Computed values

DFT-PBEsol run on RuCo2CuAl4 [P4/mmm], Ni replacing Co (site 1 of 2), 1-in-8 replacement finished: density of states within about 0.4 eV of the Fermi energy = 0.358 states/eV per atom